Simulation summary

H⁺ release in aqueous medium ([Cu(C2H6O7P2)(H2O)3] + H2O ⇄ [Cu(C2H5O7P2)(H2O)4]⁻ + H⁺), ligand, in any protonation state: 1-hydroxyethane-1,1-diphosphonate by PBE0-D3(BJ)/SMD//B3LYP-D4 with 12 explicit outer waters (remark: the same calculation in ωB97M-V/SMD missed its lab check; the method's mean absolute error on like measurements is 2.2 log units) -> pKa (25 °C) 5.6
formation of [VO3F]²⁻(aq) and H⁺(aq) from [VO2F(OH)]⁻(aq) by PBE0-D3(BJ)/SMD//B3LYP-D4 with no outer waters and a literature proton hydration energy (remark: the same calculation in ωB97M-V/SMD missed its lab check; the method's mean absolute error on like measurements is 4.1 log units) -> pKa (25 °C) 14.8
the aqueous equilibrium [Zn(C3H4N2)(H2O)5]²⁺ ⇌ [Zn(C3H4N2)(OH)(H2O)3]⁺ + H2O + H⁺, ligand, in any protonation state: pyrazole by r2SCAN-D4/SMD//B3LYP-D4 with 12 explicit outer waters (remark: the same calculation in ωB97M-V/SMD missed its lab check; the method's mean absolute error on like measurements is 2.6 log units) -> pKa (25 °C) 5.6
[Mn(C3H4N2)(H2O)5]2+ = [Mn(C3H4N2)(OH)(H2O)4]+ + H+ (aqueous), ligand, in any protonation state: imidazole by PBE0-D3(BJ)/SMD//B3LYP-D4 with 12 explicit outer waters (remark: the same calculation in ωB97M-V/SMD missed its lab check; the method's mean absolute error on like measurements is 2.2 log units) -> pKa (25 °C) 6.1